DFT results

compound  symmetry  functional  result
Y3Sc4S8  #12  r2SCAN meta-GGA  elastic constant (C11) 211 GPa; elastic constant (C12) 29.3 GPa; elastic constant (C13) 26.9 GPa; elastic constant (C22) 211 GPa; elastic constant (C23) 26.0 GPa; elastic constant (C33) 210 GPa
Ni6Zn2N  #123  r2SCAN meta-GGA  elastic constant (C11) 325 GPa; elastic constant (C12) 136 GPa; elastic constant (C13) 159 GPa; elastic constant (C33) 242 GPa; elastic constant (C44) 92.9 GPa; elastic constant (C66) 67.9 GPa
PtAg2Au9  P4/mmm  r2SCAN meta-GGA  elastic constant (C11) 172 GPa; elastic constant (C12) 138 GPa; elastic constant (C13) 142 GPa; elastic constant (C33) 174 GPa; elastic constant (C44) 39.1 GPa; elastic constant (C66) 34.7 GPa
SrCu4TiO(PO4)4  P4212  r2SCAN meta-GGA  elastic constant (C11) 181 GPa; elastic constant (C12) 21.6 GPa; elastic constant (C13) 54.3 GPa; elastic constant (C33) 131 GPa; elastic constant (C44) 24.3 GPa; elastic constant (C66) 51.1 GPa